First-principles data

Crystal  Symmetry  System  measured  Method  Result
BiHfZn  P4/nmm  -  -  vdW-DF2  calculated energy gap 0.00 eV
rock salt PbSe  -  -3.6% uniaxial strain along [111]  unstrained PbSe (rocksalt, Fm-3m): smallest direct gap 0.29 eV (300 K, direct)  hybrid DFT (HSE06)  calculated lowest direct bandgap 0.704 eV; strain energy E_s 5.890 meV atom⁻¹; uniaxial stress σ (positive in tension) -1.718 GPa